Hf5ZrN6O3 (Cm) / r²SCAN (remark: doubtful: it includes the strain energy of another functional's geometry) / ΔE_mix vs. Cm Hf2N2O and Cm Zr2N2O: 3.126 meV/atom